According to r2SCAN, V substituting for Mo in ZrMo2O8 (C2/c) (1 in 8) has a total spin moment per cell of 1 μ_B and a highest spin moment of any atom of 0.715 μ_B.